First-principles data

compound, system, theory, remark, "p-type carrier mobility at 300 K, perpendicular to the plane of applied strain [cm²/(V s)]", lab value
cubic BN, ε_biax = -1.5% in the (001) plane, PBEsol on HSE06 bands with spin–orbit coupling, doubtful, 642.6, "unstrained BN (cubic, F-43m): hole mobility 500 cm²/(V s) (300 K)"